{"formula": "HgCaCl₂", "sg": "R3̄m", "xc": "LDA", "remark": "doubtful: it relaxed to a cell whose proportions differ from the given one's by over 8%", "CBM effective mass [m0]": 0.45}
{"formula": "GaGd₃O", "sg": "Pm3̄m", "xc": "HSE06", "remark": "not the ground state", "volume per atom [Å3/atom]": 21.8}
{"formula": "Ni₃S", "sg": "Cmcm", "case": "at the lattice parameters of Pd₃S", "xc": "PBEsol", "D(E) averaged from about 0.2 eV below to about 0.2 eV above EF [states/eV per atom]": 1.727}
{"formula": "ordered Ga₀.₂₅Al₀.₇₅P₀.₅Sb₀.₅", "sg": "P4̄m2", "case": "+1% axial strain in the [001] direction", "xc": "HSE06", "computed band gap [eV]": 1.44}
{"formula": "ordered Rb₀.₅K₀.₅BrF", "sg": "Cmcm", "xc": "r2SCAN+D3(BJ)-ATM", "ε∞ (isotropic average)": 2.705, "orientationally averaged refractive index in the long-wavelength limit": 1.645}
{"formula": "ordered Mg₀.₇₅Hg₀.₂₅O", "sg": "P4/mmm", "xc": "SevenNet-l3i5 (machine-learned potential)", "C44 [GPa]": 52.25, "Poisson's ratio (Voigt–Reuss–Hill average)": 0.329, "polycrystalline longitudinal sound velocity [km s⁻¹]": 5.867, "isotropic aggregate VS [km s⁻¹]": 2.961, "Debye temperature derived from elastic moduli [K]": 438.7}
{"formula": "Al₂CuAgTe₄", "sg": "I4̄", "xc": "HSE06", "computed band gap [eV]": 2.07}
{"formula": "baddeleyite-type TiO2", "sg": "P21/c", "case": "-1.5% biaxial strain in the (001) plane", "xc": "PET-MAD-S 1.6 (machine-learned potential)", "ΔE vs. the undeformed cell [meV per atom]": 4.468, "average of the two in-plane principal stresses (tension taken as positive) [GPa]": -5.312}
{"formula": "D022 vanadium trialuminide", "case": "(110) in-plane biaxial strain of +1%", "xc": "PBEsol", "D(E) averaged from about 0.2 eV below to about 0.2 eV above EF [states/eV per atom]": 0.256, "Fermi velocity averaged over the Fermi surface [10⁵ m/s]": 2.000, "ΔE vs. the undeformed cell [meV per atom]": 2.921, "average of the two in-plane principal stresses (tension taken as positive) [GPa]": 3.168}
{"formula": "TlLa₂MgN", "sg": "P4/mmm", "xc": "optPBE-vdW", "D(E) averaged from about 0.4 eV below to about 0.4 eV above EF [states/eV per atom]": 0.474}
{"formula": "dibarium nitride", "sg": "P4/nmm", "case": "at the lattice parameters of Ba₂O", "xc": "vdW-DF2", "D(E) averaged from about 0.2 eV below to about 0.2 eV above EF [states/eV per atom]": 0.695}
{"formula": "AlNaS₂", "sg": "I4̄m2", "xc": "MACE-MPA-0 (machine-learned potential)", "C11 [GPa]": 122.4, "C12 [GPa]": 9.34, "C13 [GPa]": 17.67, "C33 [GPa]": 79.53, "C44 [GPa]": -2.69}